Computed values

Q: What does HSE06 give for orthorhombic Al2TeS (space group Fmmm)?
A: The theoretical band-gap energy is 0.00 eV.